Calculated properties

| Compound | Space group | Case | Theory | Weiss constant from a fit to ordered spin states [K] |
|---|---|---|---|---|
| Lu2Mn2O5 | Cmcm | transition: Néel | r²SCAN+U fit to orders | -119 |